DFT results

compound & symmetry & theory & remark & formation energy per atom [eV/atom] \\
\hline
zinc-blende SiGe & - & r2SCAN+rVV10 & - & 0.0 \\
TaCo$_{3}$Li$_{2}$O$_{8}$ & R-3m, no. 166 & PW91 & doubtful: it includes the strain energy of another functional's geometry & -1.8 \\
B2 RuNb & Pm-3m & SevenNet-l3i5 (machine-learned potential) & - & -0.2 \\
Sr2CoSi2O7 & P-421m & PBE+U & - & -3.1 \\